Simulation summary

According to PBE0-D3(BJ), gaseous Se(SiMe3)2 has a d(Se-Si), centre to ligand of 2.290 Å, an intrinsic atomic orbital (IAO) charge of the central Se atom of -0.43 e and a Q_Bader of the central Se of -1.29 e.
At the ωB97X-D3(BJ) level, gaseous Se(SiH3)Cl (name: chloro(silyl)selenium) shows a r(Se-Si) of 2.274 Å, a r(Se-Cl) of 2.168 Å and an angle subtended at Se by Cl and Si of 93 °.
At the ωB97X-D3(BJ) level, gaseous Se(SiMe3) (name: (trimethylsilyl)selenium) shows a r(Se-Si) of 2.281 Å.